{"formula": "Hg2Mo2O7", "sg": "P2/c", "xc": "r²SCAN", "electrons per atom (filled shells, Hg 5d)": 9.9, "band centre from the valence band top (filled shells, Hg 5d) [eV]": -5.09, "electrons per atom (filled shells, Mo 4d)": 3.4, "band centre from the valence band top (filled shells, Mo 4d) [eV]": -4.37, "electrons per atom (filled shells, O 2p)": 4.8, "band centre from the valence band top (filled shells, O 2p) [eV]": -2.73}
{"formula": "SrF", "sg": "Fddd", "xc": "r²SCAN", "electrons per atom (filled shells, F 2p)": 5.8, "band centre from the Fermi level (filled shells, F 2p) [eV]": -7.91}
{"formula": "C9H8N4O2S", "sg": "P-1", "xc": "r²SCAN+rVV10", "electrons per atom (filled shells, C 2p)": 2.6, "band centre from the valence band top (filled shells, C 2p) [eV]": -5.22, "electrons per atom (filled shells, H 1s)": 0.6, "band centre from the valence band top (filled shells, H 1s) [eV]": -6.30, "electrons per atom (filled shells, O 2p)": 4.3, "band centre from the valence band top (filled shells, O 2p) [eV]": -4.11}
{"formula": "YFe2P2", "sg": "I4/mmm", "xc": "r²SCAN", "electrons per atom (filled shells, Y 4d)": 2.3, "electrons per atom (filled shells, Fe 3d)": 7.1, "band centre from the Fermi level (filled shells, Fe 3d) [eV]": -2.29, "electrons per atom (filled shells, P 3p)": 3.6, "band centre from the Fermi level (filled shells, P 3p) [eV]": -5.21}